When Be4ZnCdSe6 (P1) is calculated with rSCAN (remark: doubtful: it includes the strain energy of another functional's geometry), the ΔE_mix vs. Cc Be2ZnSe3 and Cc Be2CdSe3 is 5.701 meV per atom.